Relaxed structures from a DFT study of Mg on Si's site at the C core of the 90° Shockley partial in SiC (F-43m)

They can include metastable forms and reference structures, such as a clean host or a free molecule. Learned potentials proposed many of the starting structures, and made any amorphous part.

The defect in the dipole's cell (C288MgSi287), relaxed in r2SCAN:
576
Lattice="15.0888 -15.1411 0.0158 16.9147 15.1411 -0.0209 0 0 12.3218" pbc="T T T"
C 8.447 -7.862 0.01
Si 15.609 -7.253 0.005
C 15.643 -5.363 0.006
C 20.922 -5.394 0.008
Si 22.694 -4.802 0.021
Si 6.599 -4.69 0.008
Si 17.429 -4.737 0.005
C 22.744 -2.927 0.021
C 27.831 -2.907 0.01
C 6.522 -2.8 0.004
C 12.195 -2.819 0.001
C 17.533 -2.849 0.003
Si 2.871 -2.195 0.009
Si 14.033 -2.195 0.005
Si 19.333 -2.228 -0.001
C 2.612 -0.308 0.03
C 14.296 -0.312 0.007
Si 0.809 0.323 0.002
Si 16.098 0.322 -0.002
Si 6.049 0.361 0.016
C 16.284 2.21 0.003
C 27.279 2.184 -0.007
C 11.073 2.346 -0.006
Si 18.09 2.838 0.001
Si 12.826 2.899 0.002
C 18.159 4.73 0.004
C 23.557 4.712 0.008
C 12.869 4.765 0.008
Si 19.958 5.348 0.007
Si 14.632 5.377 0.005
Si 25.361 5.355 -0.002
C 9.339 7.238 0
C 14.636 7.256 0.008
C 19.97 7.251 0.002
Si 11.101 7.852 0.023
Si 16.401 7.887 0.001
Si 21.757 7.892 0.003
C 16.361 9.775 -0.004
C 21.729 9.794 -0.007
Si 12.82 10.358 0.007
Si 18.126 10.408 -0.008
C 18.027 12.298 -0.016
Si 14.461 12.912 -0.018
Si 10.915 0.501 0.139
Si 23.587 2.78 0.071
C 11.074 9.719 0.052
Si 24.504 -2.339 0.154
C 25.205 -0.57 0.409
Si 8.814 0.505 1.166
C 26.542 -0.495 1.281
C 9.409 -2.727 1.448
C 13.055 -12.929 1.54
Si 14.817 -12.293 1.546
C 14.74 -10.404 1.545
C 20.031 -10.371 1.53
Si 11.148 -9.772 1.545
Si 16.507 -9.773 1.546
C 11.143 -7.862 1.543
C 16.489 -7.888 1.545
C 21.774 -7.889 1.54
Si 18.258 -7.259 1.545
Si 12.937 -7.241 1.546
C 18.283 -5.382 1.545
C 7.55 -5.288 1.544
C 12.969 -5.343 1.547
Si 20.054 -4.772 1.547
Si 9.368 -4.654 1.506
Si 14.773 -4.726 1.547
C 20.128 -2.904 1.543
C 14.878 -2.835 1.55
Si 16.695 -2.206 1.543
Si 11.338 -2.148 1.527
C 22.128 -0.489 1.505
C 16.942 -0.321 1.534
Si 18.776 0.302 1.507
Si 30.169 0.319 1.507
C 3.261 2.227 1.531
C 13.651 2.221 1.543
C 18.974 2.192 1.534
C 8.45 2.318 1.466
Si 15.43 2.849 1.544
Si 20.818 2.787 1.535
Si 26.283 2.801 1.536
Si 4.983 2.901 1.515
Si 10.202 2.946 1.526
C 15.498 4.737 1.544
C 20.859 4.701 1.544
C 26.282 4.726 1.53
C 10.221 4.794 1.54
Si 6.697 5.396 1.508
Si 11.99 5.38 1.546
Si 17.28 5.365 1.542
C 17.292 7.258 1.541
C 22.67 7.261 1.545
Si 13.747 7.874 1.548
Si 19.073 7.888 1.539
C 13.709 9.753 1.549
C 19.04 9.786 1.534
Si 15.459 10.396 1.536
Si 20.82 10.432 1.533
C 15.363 12.284 1.522
Si 17.104 12.931 1.521
C 16.881 14.822 1.516
Si 23.543 -7.301 1.553
Si 7.547 -7.22 1.554
C 23.534 -5.453 1.564
Si 25.276 -4.836 1.63
C 3.822 -2.812 1.553
Si 21.898 -2.302 1.553
Si 26.944 -2.333 1.56
Si 5.608 -2.143 1.566
C 5.334 -0.257 1.612
C 11.758 -0.297 1.591
Si 3.479 0.343 1.562
Si 13.502 0.33 1.562
C 24.487 2.289 1.614
Si 22.665 5.336 1.559
C 11.987 7.245 1.558
C 25.233 -2.979 1.723
Mg 24.065 0.262 1.969
C 9.093 -0.275 2.893
Si 8.6 -2.101 3.021
C 29.263 -0.332 3.004
Si 21.375 0.223 3.006
Si 27.396 0.288 2.966
C 27.251 2.179 3.049
Si 7.579 2.944 3.015
C 7.581 4.798 3.043
C 15.715 -12.926 3.085
Si 17.465 -12.288 3.09
C 12.057 -10.412 3.083
C 17.395 -10.405 3.086
Si 13.838 -9.778 3.085
Si 19.149 -9.766 3.081
C 8.446 -7.868 3.093
C 13.825 -7.883 3.084
C 19.128 -7.896 3.084
Si 15.608 -7.257 3.085
Si 20.891 -7.286 3.083
Si 10.24 -7.219 3.08
C 15.642 -5.367 3.086
C 20.892 -5.432 3.09
C 10.258 -5.293 3.069
Si 22.656 -4.864 3.099
Si 12.081 -4.698 3.086
Si 17.427 -4.741 3.085
Si 6.651 -4.633 3.091
C 22.642 -3.043 3.104
C 17.527 -2.854 3.085
C 27.836 -2.899 3.101
C 12.164 -2.801 3.097
C 6.644 -2.666 3.09
Si 2.864 -2.198 3.086
Si 14.023 -2.189 3.092
Si 19.318 -2.238 3.079
C 2.62 -0.307 3.084
C 14.298 -0.307 3.114
C 19.557 -0.349 3.074
Si 0.821 0.324 3.066
Si 10.866 0.348 3.092
Si 16.107 0.322 3.089
C 21.696 2.128 3.092
C 11.017 2.238 3.061
C 16.291 2.21 3.081
C 5.823 2.35 3.067
Si 18.096 2.836 3.074
Si 23.578 2.781 3.136
Si 29.039 2.83 3.053
Si 12.792 2.855 3.078
C 12.848 4.736 3.085
C 18.165 4.732 3.079
C 23.553 4.707 3.129
Si 25.362 5.348 3.076
Si 9.343 5.396 3.075
Si 14.621 5.362 3.083
Si 19.965 5.352 3.08
C 9.337 7.249 3.085
C 14.629 7.245 3.085
C 19.98 7.261 3.078
Si 11.104 7.847 3.103
Si 16.397 7.881 3.08
Si 21.773 7.908 3.082
C 11.083 9.703 3.129
C 16.357 9.77 3.075
C 21.761 9.832 3.073
Si 12.821 10.358 3.094
Si 18.123 10.405 3.071
C 18.022 12.295 3.061
Si 14.457 12.918 3.052
Si 6.014 0.499 3.214
Si 24.309 -2.372 3.288
C 23.724 -0.65 4.116
Si 8.106 0.51 4.251
C 22.265 -0.538 4.504
C 26.705 -0.38 4.54
C 8.44 2.319 4.55
C 13.04 -12.935 4.616
Si 14.811 -12.299 4.624
C 14.736 -10.409 4.626
C 20.03 -10.368 4.63
Si 11.152 -9.776 4.624
Si 16.504 -9.776 4.626
C 11.14 -7.869 4.62
C 16.486 -7.891 4.626
C 21.777 -7.888 4.624
Si 18.255 -7.262 4.624
Si 23.545 -7.292 4.641
Si 7.543 -7.225 4.633
Si 12.935 -7.246 4.623
C 12.97 -5.35 4.622
C 18.278 -5.386 4.628
C 7.548 -5.295 4.631
Si 20.048 -4.785 4.629
Si 9.364 -4.658 4.622
Si 14.773 -4.73 4.625
C 20.107 -2.914 4.633
C 3.804 -2.831 4.62
C 14.882 -2.841 4.626
C 9.401 -2.731 4.619
Si 21.866 -2.374 4.633
Si 26.949 -2.273 4.631
Si 16.693 -2.207 4.625
Si 5.573 -2.144 4.626
C 16.938 -0.322 4.626
Si 3.417 0.334 4.643
Si 13.438 0.34 4.649
Si 18.742 0.309 4.609
Si 30.151 0.314 4.563
C 3.254 2.227 4.62
C 13.639 2.222 4.623
C 18.959 2.198 4.617
Si 15.427 2.845 4.619
Si 20.793 2.804 4.613
Si 26.344 2.811 4.623
Si 4.979 2.906 4.619
Si 10.196 2.9 4.599
C 15.496 4.734 4.622
C 20.847 4.711 4.624
C 26.281 4.715 4.614
C 10.217 4.765 4.61
Si 22.65 5.348 4.643
Si 6.699 5.394 4.595
Si 11.985 5.369 4.627
Si 17.279 5.362 4.619
C 11.986 7.237 4.638
C 17.29 7.254 4.619
C 22.664 7.267 4.629
Si 13.747 7.866 4.627
Si 19.071 7.883 4.618
C 13.712 9.743 4.626
C 19.035 9.779 4.611
Si 15.46 10.396 4.613
Si 20.813 10.423 4.611
C 15.364 12.287 4.597
Si 17.106 12.931 4.598
C 16.885 14.824 4.578
C 23.539 -5.438 4.65
Si 25.292 -4.834 4.687
C 25.27 -2.976 4.746
Si 11.294 -2.151 4.652
C 5.161 -0.283 4.68
C 11.576 -0.268 4.695
C 24.561 2.133 4.725
Si 24.99 0.27 5.056
C 7.824 -0.283 5.961
C 10.27 -5.325 6.149
Si 8.318 -2.136 6.093
C 19.611 -0.344 6.123
C 29.36 -0.339 6.117
Si 21.467 0.251 6.091
Si 27.571 0.263 6.077
C 21.686 2.148 6.144
C 5.875 2.254 6.144
Si 29.046 2.833 6.148
Si 7.589 2.931 6.102
C 7.58 4.786 6.129
Si 9.345 5.382 6.15
C 18.027 12.298 6.142
Si 14.468 12.907 6.139
C 15.71 -12.927 6.166
Si 17.46 -12.286 6.17
C 12.055 -10.413 6.166
C 17.396 -10.399 6.167
Si 13.838 -9.777 6.167
Si 19.148 -9.747 6.163
C 8.442 -7.878 6.173
C 13.822 -7.882 6.166
C 19.136 -7.874 6.165
Si 15.607 -7.255 6.167
Si 20.905 -7.262 6.165
Si 10.24 -7.237 6.161
C 15.64 -5.365 6.168
C 20.924 -5.39 6.172
Si 22.697 -4.797 6.192
Si 6.598 -4.691 6.169
Si 12.088 -4.713 6.162
Si 17.426 -4.738 6.168
C 22.747 -2.913 6.197
C 27.84 -2.915 6.165
C 6.522 -2.801 6.165
C 12.193 -2.822 6.162
C 17.527 -2.849 6.169
Si 2.872 -2.195 6.168
Si 14.031 -2.197 6.166
Si 19.321 -2.228 6.166
C 2.613 -0.308 6.189
C 14.293 -0.314 6.167
Si 0.811 0.322 6.159
Si 16.093 0.321 6.156
Si 6.049 0.36 6.176
C 16.283 2.21 6.161
C 27.268 2.157 6.156
C 11.074 2.345 6.155
Si 18.087 2.839 6.156
Si 23.536 2.755 6.217
Si 12.827 2.898 6.162
C 18.157 4.731 6.162
C 23.55 4.682 6.182
C 12.869 4.764 6.167
Si 19.955 5.349 6.163
Si 25.352 5.334 6.158
Si 14.632 5.377 6.165
C 9.34 7.237 6.161
C 14.636 7.255 6.167
C 19.968 7.25 6.161
Si 11.103 7.849 6.182
Si 16.401 7.886 6.16
Si 21.755 7.891 6.164
C 11.079 9.714 6.209
C 16.361 9.774 6.155
C 21.728 9.793 6.155
Si 12.825 10.354 6.166
Si 18.126 10.408 6.151
Si 24.517 -2.314 6.337
Si 10.915 0.5 6.299
C 25.094 -0.492 6.828
Si 8.814 0.504 7.326
C 26.612 -0.493 7.488
C 9.408 -2.73 7.608
C 8.45 2.317 7.627
C 13.056 -12.933 7.699
Si 14.817 -12.294 7.706
C 14.74 -10.405 7.706
C 20.032 -10.37 7.691
Si 11.133 -9.799 7.708
Si 16.508 -9.772 7.707
C 11.13 -7.883 7.704
C 16.491 -7.886 7.706
C 21.777 -7.888 7.701
Si 12.929 -7.251 7.707
Si 18.261 -7.254 7.706
Si 23.547 -7.3 7.714
Si 7.544 -7.226 7.715
C 23.543 -5.453 7.725
C 12.964 -5.351 7.708
C 18.289 -5.373 7.707
C 7.548 -5.293 7.705
Si 20.063 -4.76 7.711
Si 9.366 -4.657 7.667
Si 14.769 -4.729 7.709
C 20.143 -2.876 7.708
C 3.82 -2.811 7.713
C 14.874 -2.837 7.712
Si 21.917 -2.281 7.724
Si 26.968 -2.333 7.72
Si 16.689 -2.206 7.707
Si 5.607 -2.143 7.727
Si 11.337 -2.149 7.688
C 22.167 -0.39 7.667
C 16.929 -0.319 7.696
Si 3.479 0.343 7.722
Si 13.501 0.329 7.723
Si 18.75 0.308 7.674
Si 30.18 0.314 7.663
C 3.261 2.228 7.692
C 13.651 2.22 7.704
C 18.962 2.197 7.695
Si 26.27 2.734 7.705
Si 15.43 2.849 7.705
Si 20.796 2.803 7.701
Si 4.983 2.901 7.676
Si 10.202 2.944 7.687
C 15.498 4.737 7.705
C 20.849 4.708 7.704
C 26.245 4.671 7.693
C 10.222 4.792 7.701
Si 22.656 5.331 7.723
Si 6.698 5.397 7.67
Si 11.991 5.379 7.707
Si 17.279 5.366 7.703
C 11.989 7.242 7.718
C 17.291 7.258 7.702
C 22.667 7.256 7.705
Si 13.748 7.872 7.708
Si 19.072 7.888 7.7
C 13.712 9.749 7.709
C 19.039 9.786 7.695
Si 15.461 10.394 7.696
Si 20.818 10.433 7.693
C 15.368 12.28 7.681
Si 17.108 12.93 7.68
C 16.889 14.821 7.673
Si 25.29 -4.84 7.788
C 5.333 -0.257 7.773
C 11.757 -0.298 7.751
C 24.381 2.113 7.809
C 25.263 -2.996 7.876
Si 23.911 0.237 8.047
C 9.093 -0.276 9.054
Si 27.43 0.275 9.102
C 15.716 -12.926 9.245
C 12.055 -10.416 9.244
C 17.397 -10.404 9.246
Si 13.838 -9.778 9.245
Si 19.151 -9.763 9.241
C 13.825 -7.884 9.245
C 19.132 -7.892 9.244
Si 15.608 -7.255 9.246
Si 20.895 -7.279 9.243
Si 10.237 -7.225 9.241
C 15.644 -5.366 9.246
C 20.902 -5.422 9.249
C 10.256 -5.297 9.23
Si 12.079 -4.701 9.247
Si 17.429 -4.737 9.247
C 17.531 -2.85 9.245
Si 2.864 -2.198 9.247
Si 19.321 -2.227 9.246
Si 8.6 -2.101 9.181
C 2.621 -0.307 9.246
C 19.546 -0.339 9.227
C 29.293 -0.334 9.164
Si 0.821 0.323 9.228
Si 21.342 0.263 9.201
C 11.017 2.237 9.222
C 16.289 2.212 9.244
C 27.254 2.172 9.212
C 5.823 2.35 9.228
Si 18.093 2.839 9.242
Si 29.039 2.827 9.213
Si 7.579 2.944 9.175
Si 12.793 2.855 9.24
C 12.848 4.736 9.247
C 18.163 4.734 9.242
C 7.581 4.798 9.204
Si 25.354 5.337 9.241
Si 9.344 5.394 9.236
Si 14.621 5.362 9.245
Si 19.961 5.354 9.246
C 9.34 7.246 9.245
C 14.628 7.245 9.248
C 19.978 7.263 9.24
Si 16.397 7.881 9.243
Si 21.771 7.91 9.241
C 16.357 9.77 9.238
C 21.76 9.834 9.232
Si 18.122 10.405 9.233
C 18.021 12.295 9.223
Si 14.466 12.917 9.214
Si 17.466 -12.287 9.251
C 8.443 -7.876 9.252
Si 22.667 -4.853 9.257
Si 6.65 -4.633 9.251
C 22.674 -3.027 9.255
C 27.85 -2.906 9.263
C 12.162 -2.803 9.258
C 6.643 -2.666 9.25
Si 14.021 -2.19 9.254
C 14.294 -0.307 9.276
Si 10.865 0.347 9.254
Si 16.102 0.323 9.254
C 21.665 2.154 9.262
Si 23.536 2.771 9.339
C 23.548 4.692 9.282
Si 11.107 7.843 9.264
C 11.091 9.695 9.289
Si 12.826 10.356 9.256
Si 24.353 -2.352 9.424
Si 6.013 0.499 9.375
C 23.843 -0.517 9.886
Si 8.106 0.51 10.411
C 22.312 -0.512 10.579
C 26.76 -0.369 10.674
Si 30.155 0.314 10.727
C 8.44 2.319 10.711
C 16.887 14.825 10.744
C 13.043 -12.933 10.776
Si 14.812 -12.298 10.784
C 14.738 -10.407 10.786
C 20.03 -10.367 10.791
Si 11.156 -9.77 10.785
Si 16.506 -9.774 10.786
C 11.143 -7.864 10.78
C 16.489 -7.888 10.786
C 21.778 -7.887 10.783
Si 18.259 -7.258 10.784
Si 23.546 -7.292 10.799
Si 7.544 -7.222 10.793
Si 12.938 -7.243 10.784
C 18.285 -5.38 10.787
C 23.543 -5.44 10.806
C 7.548 -5.293 10.79
C 12.972 -5.348 10.782
Si 20.058 -4.773 10.787
Si 25.297 -4.834 10.841
Si 9.364 -4.657 10.782
Si 14.774 -4.728 10.786
C 20.132 -2.9 10.786
C 3.804 -2.83 10.782
C 14.883 -2.84 10.787
C 9.401 -2.73 10.779
Si 21.903 -2.338 10.777
Si 26.955 -2.268 10.785
Si 11.294 -2.151 10.813
Si 16.696 -2.205 10.786
Si 5.572 -2.144 10.787
C 5.161 -0.282 10.842
C 16.938 -0.32 10.787
Si 3.417 0.334 10.805
Si 13.437 0.341 10.812
Si 18.745 0.311 10.776
C 3.254 2.228 10.781
C 13.639 2.223 10.785
C 18.959 2.201 10.785
Si 15.427 2.846 10.783
Si 20.794 2.808 10.797
Si 26.35 2.826 10.784
Si 4.979 2.907 10.78
Si 10.196 2.9 10.76
C 15.496 4.735 10.785
C 20.848 4.716 10.79
C 26.287 4.727 10.774
C 10.217 4.765 10.772
Si 6.699 5.395 10.755
Si 11.985 5.37 10.79
Si 17.279 5.363 10.783
Si 22.652 5.354 10.804
C 11.986 7.237 10.802
C 17.29 7.255 10.782
C 22.664 7.271 10.784
Si 13.747 7.867 10.791
Si 19.071 7.884 10.781
C 13.712 9.743 10.792
C 19.035 9.779 10.773
Si 15.459 10.397 10.778
Si 20.813 10.423 10.772
C 15.364 12.288 10.764
Si 17.107 12.932 10.762
C 25.276 -2.986 10.89
C 11.576 -0.267 10.857
C 24.571 2.162 10.875
Si 25.008 0.295 11.045
C 7.824 -0.283 12.122
Si 27.565 0.297 12.221
C 15.71 -12.926 12.328
Si 17.459 -12.286 12.331
C 12.063 -10.401 12.326
C 17.395 -10.4 12.328
Si 13.843 -9.772 12.327
Si 19.148 -9.747 12.323
C 13.827 -7.877 12.326
C 19.135 -7.876 12.325
Si 20.904 -7.264 12.323
Si 10.246 -7.227 12.322
C 10.273 -5.317 12.309
Si 12.091 -4.709 12.322
Si 8.318 -2.135 12.253
C 19.634 -0.346 12.269
C 29.351 -0.332 12.286
Si 21.546 0.23 12.252
C 21.722 2.142 12.312
C 5.874 2.255 12.304
Si 29.052 2.844 12.306
Si 7.589 2.931 12.263
C 7.58 4.786 12.29
Si 9.345 5.383 12.31
